Task: estimate the r2SCAN+rVV10 result for a substitutional P impurity at the C site (site 3 of 8) in monoclinic Ti₃Si₅C₈ (Pm, no. 6) (1 in 16).
Answer: M_tot per cell 1 Bohr magnetons and maximum spin magnetic moment on a single atom 0.207 Bohr magnetons

Q: What does DFT-PBEsol give for S substituting for O in CuRh2O4 (Fd-3m) (1 in 16)?
A: The M_tot per cell is 0.000 Bohr magnetons and the maximum spin magnetic moment on a single atom is 0.000 Bohr magnetons.

Q: What does DFT (r2SCAN) give for Cu substituting for Ge in Ni2GeO4 (Fd-3m) (1 in 8) (remark: doubtful)?
A: The M_tot per cell is 29 Bohr magnetons and the maximum spin magnetic moment on a single atom is 1.671 Bohr magnetons.

Q: What does SOGGA give for a substitutional Ga impurity at the Ge site in tetragonal Co₂La₂GeSi (P4mm, no. 99) (1 in 4)?
A: The M_tot per cell is 1.905 Bohr magnetons and the maximum spin magnetic moment on a single atom is 0.301 Bohr magnetons.

Q: What does DFT (LDA) give for a substitutional K impurity at the Sr site in orthorhombic WCa₂SrN₄ (Pmn2₁, no. 31) (1 in 4)?
A: The M_tot per cell is 0.954 Bohr magnetons and the maximum spin magnetic moment on a single atom is 0.093 Bohr magnetons.

Task: estimate the DFT-PBEsol result for a neutral missing Mn atom (next to 12 Mn) in cubic FeMn₇ (Fm3̄m, no. 225) (32-atom cell) (remark: doubtful).
Answer: M_tot per cell 1.722 Bohr magnetons and maximum spin magnetic moment on a single atom 1.298 Bohr magnetons

Q: What does DFT-PBEsol give for a neutral Ba vacancy (next to 2 Se and 4 Te) in Ba4SeTe3 (Cmmm) (32-atom cell) (remark: doubtful: the moment doesn't fit the electron count, so bands are partly filled on this k-mesh)?
A: The M_tot per cell is 1.044 Bohr magnetons and the maximum spin magnetic moment on a single atom is 0.221 Bohr magnetons.

Q: What does TASK give for a substitutional Sb impurity at the S site (site 2 of 3) in monoclinic CaPS₃ (P2₁/c, no. 14) (1 in 24)?
A: The M_tot per cell is 1.001 Bohr magnetons.

Q: What does PBEsol+D3(BJ) give for a substitutional K impurity at the Ba site in orthorhombic barium carbonate (Ama2, no. 40) (25% K)?
A: The M_tot per cell is 0.999 Bohr magnetons and the maximum spin magnetic moment on a single atom is 0.086 Bohr magnetons.

Task: estimate the TASK result for a substitutional Ta impurity at the Cd site in stannite-type CdCu₂SiTe₄ (20% Ta).
Answer: M_tot per cell 1 Bohr magnetons and maximum spin magnetic moment on a single atom 0.850 Bohr magnetons

Q: What does DFT (r2SCAN) give for Ta substituting for Ag in chalcopyrite AgInSe2 (I-42d) (1 in 8) (remark: doubtful: the moment doesn't fit the electron count, so bands are partly filled on this k-mesh)?
A: The M_tot per cell is 0.815 Bohr magnetons and the maximum spin magnetic moment on a single atom is 0.639 Bohr magnetons.

Task: estimate the DFT (r2SCAN) result for Pd substituting for Si in chalcopyrite MgSiAs2 (I-42d) (1 in 16).
Answer: M_tot per cell 2 Bohr magnetons and maximum spin magnetic moment on a single atom 0.420 Bohr magnetons